Simulation summary

compound  symmetry  theory  absorption of a small sphere in water (400 to 700 nm) [μm²/μm³]  absorption of a small sphere in water (700 to 1350 nm) [μm²/μm³]
Ir2Si  Fm-3m  r2SCAN meta-GGA  26  1.1
Mg6PtCu2 intermetallic  Immm  r2SCAN meta-GGA  16  2.4
Ba2Pd2Cu15 intermetallic  R-3m  r2SCAN meta-GGA  20  5.1
gallium zirconium nitride (GaZr6N4)  Cmcm  r2SCAN meta-GGA  19  5.1
Ru4RhPt intermetallic  C2/m  r2SCAN meta-GGA  5.6  1.6
Pd2PtZn  P4/mmm  r2SCAN meta-GGA  19  4.3
Mg2Au5Ge  Cmmm  r2SCAN meta-GGA  14  2.1
palladium thallium arsenide (Pd5TlAs)  P4/mmm  r2SCAN meta-GGA  18  3.7
Hf4SiC2P  P-6m2  r2SCAN meta-GGA  15  4.2
PtAg15 intermetallic  P-6m2  r2SCAN meta-GGA  38  1.4
LaNiCuGa2 intermetallic  P4/nmm  r2SCAN meta-GGA  22  5.3
ScIr2Al2 intermetallic  P4/mbm  r2SCAN meta-GGA  18  6.2
barium iridium boride (Ba2Ir5B4)  Fmmm  r2SCAN meta-GGA  15  4.6
magnesium germanide  P4/nmm  r2SCAN meta-GGA  7.4  3.8
CaNi2RuGa4 intermetallic  R-3m  r2SCAN meta-GGA  21  5.0
Ca3Mg5Ag intermetallic  P-62m  r2SCAN meta-GGA  30  3.6
ordered W0.5Mo0.5  P2_1/m  r2SCAN meta-GGA  9.6  5.0
Mg3Ni intermetallic  Pnma  r2SCAN meta-GGA  13  3.5
Mg5Ag3 intermetallic  I4/mmm  r2SCAN meta-GGA  10  4.0
NiPt2Ag intermetallic  R3m  r2SCAN meta-GGA  18  3.7
BaAg10Ga2 intermetallic  Fmmm  r2SCAN meta-GGA  23  2.6
Ca2Au9Bi intermetallic  R-3m  r2SCAN meta-GGA  20  3.9
YbIn  Pm-3m  r2SCAN meta-GGA  13  7.0
Zn5Ga2Al12 intermetallic  Immm  r2SCAN meta-GGA  4.0  1.4